| formula | space group | system | method | remark | result | expt. |
|---|---|---|---|---|---|---|
| ZnO | F-43m | - | PBEsol | - | reflectance (589 nm) 14.43 %; n at 589 nm 2.106; optical extinction coefficient at a wavelength of 589 nm 0.445; n at 193 nm 2.051; optical extinction coefficient at a wavelength of 193 nm 0.611 | ZnO (wurtzite, P63mc): refractive index = 2.029 (300 K, one of two principal indices) |
| C$_{5}$H$_{5}$FBrN | #11 | P = 1.5 GPa | rVV10 | - | electron effective mass m* 1.78 mₑ | - |
| C$_{3}$H$_{6}$N$_{8}$O$_{6}$ | #2 | P = 2 GPa | HSE06+D3(BJ) | - | calculated minimum direct band gap 3.144 eV | - |
| Ag$_{3}$Hg$_{2}$In$_{3}$Se$_{8}$ | #81 | - | r2SCAN | - | unit-cell parameter a 6.155 Å; cell length c 12.00 Å; density ρ 6.211 g/cm³; nearest-neighbor distance averaged over all atoms 2.626 Å | - |
| Ge$_{4}$PtZr | #10 | - | PBEsol | - | unit-cell parameter a 5.011 Å; unit cell dimension b 3.029 Å; cell length c 7.141 Å; density ρ 8.838 g/cm³; nearest-neighbor distance averaged over all atoms 2.597 Å; conventional-cell β 90.09 deg | - |
| Al$_{3}$N$_{7}$Y$_{4}$ | #160 | - | PET-OMAD-S (machine-learned potential) | - | polycrystalline shear modulus in the Voigt-Reuss-Hill approximation 97.53 GPa; isotropic Young's modulus in the Voigt–Reuss–Hill (VRH) scheme 248.8 GPa; second-order elastic constant C$_{11}$ 314.7 GPa; second-order elastic constant C$_{12}$ 133.2 GPa; second-order elastic constant C$_{13}$ 92.60 GPa; second-order elastic constant C$_{33}$ 395.7 GPa | - |
| RbNiF6 | R-3m | on the lattice of RbPdF6 | PBEsol | - | magnetization M 0.1 μB/atom | - |
| NNi$_{3}$ | #182 | under biaxial strain of +1% in the (10$\bar{1}$0) plane | HISS | - | volume per atom 10 Å³/atom | - |
| Ga5Al2As4Sb3 | R3m | - | PBEsol | - | volume per atom 25 Å³/atom | - |
| VMnPt4Al2 | P4mm | +0.75% shear strain between [100] and [001] | r2SCAN | - | density of electronic states g(E) within roughly 0.4 eV on either side of the Fermi level 0.386 states/eV per atom; maximum local spin moment 3.912 μ_B | - |
| C$_{7}$H$_{10}$O$_{5}$ | #1 | - | BEEF-vdW | - | calculated band gap 4.8 eV | - |
| Ba2MgMnO6 | Fm-3m | - | rMS-RPBEl | - | magnetization M 0.1 μB/atom | - |
| YPd5Al4 | P4/mmm | on the lattice of ScPd5Al4 | r2SCAN+SOC | doubtful | density of electronic states g(E) within roughly 0.2 eV on either side of the Fermi level 0.353 states/eV per atom | - |
| Al$_{2}$As$_{5}$In$_{4}$Sb | #156 | - | PBEsol | - | minimum optical phonon frequency ω$_{min}$ at the Γ point (imaginary modes negative) 26.29 cm^-1 | - |
| cuprite (Cu$_{2}$O) | - | [110], [001] shear strain component = +2.25% | rigid-ion Morse (force field) | - | energy relative to the unstrained structure 0.405 meV per atom; shear stress τ 0.446 GPa | - |
| Al$_{3}$As$_{8}$Ga$_{3}$In$_{2}$ | #156 | under biaxial strain of -2.4% in the (10$\bar{1}$0) plane | r2SCAN | - | calculated minimum direct band gap 0.631 eV | - |